Simulation summary

We ran r2SCAN on Mo2ScN (P4/nmm, tetragonal) and found that its density is 7.55 g/cm^3, its signed distance to the hull of all other phases (positive above) is 162 meV atom⁻¹, its cohesion energy is 5.93 eV/atom and its density of states at the Fermi level is 0.58 per eV per atom.
We ran r2SCAN on Fe2ThB2 (I4/mmm, tetragonal) and found that its ΔHf is -0.3 eV/atom.
When CsScCdPo3 (Cmcm) is calculated with r2SCAN+rVV10, the computed band gap Eg is 1.0 eV.
We ran r2SCAN+rVV10 on ScOCl (Pmmn) (remark: without LO-TO splitting) and found that its top zone-centre optical mode is 593 cm-1.